r2SCAN ΔSCF on r2SCAN+rVV10 geometries gives a surface O atom (bonded to 2 Hf; level with the adsorbate-free surface's top heavy atom) beside intact adsorbed SiMe2(NMe2)2 on clean (001) face of HfO2 in the monoclinic phase (coverage 0.95 per nm²) (remark: its lab check passed, but had no case like this; the surface is metastable, as it has a lower form; a bond of the surface opens) a BE(O 1s) relative to E_vac of the surface prior to adsorption (single-line experimental calibration) of 534.96 eV, an O 1s binding energy shift relative to the substrate peak of -1.09 eV, an O 1s core-level shift excluding final-state screening, relative to the same line of the substrate of -1.06 eV and a final-state contribution to the O 1s core-level shift relative to the substrate peak of -0.03 eV.
r2SCAN+rVV10 predicts that SiH2Cl2 adsorbed on fluorinated wurtzite ZnO(0001), with 5.6 bridging F per nm² (coverage 0.92 per nm², intact) (remark: the slab has an unscreened polarization field; at best metastable, as a reacted form is lower in r2SCAN+rVV10; a bond of the surface opens) has a length of the shortest adsorbate-to-surface Cl-Zn bond of 2.35 Å, a length of the shortest adsorbate-to-surface Si-F bond of 1.70 Å, a largest Si-Cl bond length change upon adsorption of 0.345 Å and a largest Si-H bond length change upon adsorption of 0.023 Å.
r2SCAN with a full core hole predicts that an O atom (neighbours Zn at 1.94 Å (which has 4 O), Zn at 1.98 Å (5 O), In at 2.11 Å (5 O), In at 2.21 Å (6 O)) in amorphous InZnO_x (In/Zn = 1/1) (defect-free, quenched sample 6, 1 eV broadening, energy scale calibrated to ZnO's measured peak) (remark: such values missed their lab check; a learned potential made the glass) has an O K-edge absorption threshold (taken at a cross-section of 0.25 Mb) of 532.23 eV, a spectral centroid E_c of the oxygen K-edge absorption in the range 528 to 548 eV of 538.60 eV, a 1st peak energy in O K-XANES (of 3 peaks) of 534.2 eV, an energy position of oxygen K-edge XANES peak 2 of 3 of 537.1 eV and a photon energy at the 3rd of 3 O K-edge absorption maxima of 544.7 eV.
DD-PBE0 on HSE06 geometries gives a nearest-neighbor S_{N}–Zr_{Al} pair in AlN (charge +1, spin 1/2, about Cs symmetry, nucleus: Al with 4 N at 1.86 to 1.96 Å, 2.84 Å from the atom with the most spin) a ²⁷Al quadrupolar coupling constant of -5.50 MHz and a Voronoi spin population of the atom of 0.018 electrons.
G0W0@ωB97X-D3(BJ)//ωB97X-D3(BJ) predicts that gaseous CoCl(tmeda) (name: chloro(tetramethylethylenediamine)cobalt) (remark: not checked against measurements) has a binding energy of occupied level 25, counted from the highest, with levels of like energy grouped of 15.8 eV, a binding energy of occupied level 26, counted from the highest, with levels of like energy grouped of 16.3 eV, a binding energy of occupied level 27, counted from the highest, with levels of like energy grouped of 16.9 eV, a binding energy of occupied level 28, counted from the highest, with levels of like energy grouped of 17.5 eV, a binding energy of occupied level 29, counted from the highest, with levels of like energy grouped of 19.7 eV and a binding energy of occupied level 30, counted from the highest, with levels of like energy grouped of 20.9 eV.
HSE06-D3(BJ)//r2SCAN+rVV10 gives the etch step (*N)TiF3 + HCl(g) → *NH + TiClF3(g) (HCl breaking the last Ti-N back bond; once the site has reacted with 2 HF; Ti in place of the reacting Si atom; the site also has a dative bond to *NH; the site also has a dative bond to *NH2) on β-Si3N4(0001) with 6.0 NH2 and 6.0 NH per nm² (1.50 nm² cell) (remark: not checked against measurements; the reference surface relaxed to a lower form) a relative energy of the separated products (separated reactants = 0) of -0.17 eV, an energy of the adsorbed products relative to the separated reactants of -0.15 eV and a desorption energy E_des of the volatile product of -0.02 eV.
r²SCAN predicts that an O vacancy near the interface of amorphous HfO2 on amorphous Al2O3 (0.1 Å into the amorphous Al2O3 from interface 1) (remark: one site in one model; the glass itself may hold the carrier; the defect moves or rebonds away from this site; a lower structure may be missing; the same calculation in HSE06 missed its lab check) has a +2/-1 CTL referenced to the VBM of amorphous HfO2 of 4.09 eV.
PBEsol on r2SCAN geometries predicts that Cd migration by the vacancy mechanism in Ta2C (space group P-3m1) (on Ta's site, paired with a vacancy of Ta) (remark: the same calculation in r2SCAN missed its lab check) has an activation energy for diffusion with a frozen-in vacancy concentration of 2.82 eV.
ωB97M-V//ωB97X-D3(BJ) predicts that the metathesis reaction Hf(CH3O)4(g) + SiH3N(CH3)2(g) → Hf(N(CH3)2)(CH3O)3(g) + SiH3OCH3(g) (remark: not checked against measurements) has a 298 K reaction enthalpy of 31.7 kJ mol⁻¹, a Δ_rG(100 °C, 1 bar) of 26.2 kJ mol⁻¹, a Δ_rG(200 °C, 1 bar) of 24.5 kJ mol⁻¹, a Δ_rG(300 °C, 1 bar) of 22.7 kJ mol⁻¹ and a Δ_rG(400 °C, 1 bar) of 20.8 kJ mol⁻¹.
HSE predicts that a nearest-neighbor Si_{Zr}–O_{i} pair in monoclinic ZrO2 (space group P2_1/c, #14) (charge +1, spin 1/2, about C1 symmetry, nucleus: Zr with 8 O at 2.04 to 2.71 Å, 2.71 Å from the atom with the most spin) (remark: the isotropic part is numerically unsure by about 3 MHz; the isotropic part lacks core polarization) has an isotropic component of the ⁹¹Zr hyperfine tensor of 2.93 MHz.
HSE gives substrate-free 1L 2H-WSe2 with one Cs adatom (remark: a shallow level, mostly set by the cell's size; depends on the cell's size; such values missed their lab check) a (+1/0) thermodynamic transition level above the valence band edge of 1.66 eV, a (+1/0) thermodynamic transition level below the conduction band edge of 0.41 eV and a (+1/0) transition level referenced to vacuum of -3.81 eV.
a mean-field microkinetic model on rev-vdW-DF2 (worse than guessing on published processes) gives thermal ALD of Ni on Ni(111) from NiCl2, then Zn(C2H5)2 (doses: 10 Pa for 2 s then 100 Pa for 10 s, with 5 s purges) (remark: this model missed its lab check; growth may be false or begin too cold, as the functionals may put it too far downhill; by-products leave only because the model's crowding weakens their binding; self-limited growth, with solid C favoured; growth that counts as self-limited may still rise with the dose) a net areal density of Ni atoms added per cycle at 300 °C of 4.8 atoms/nm².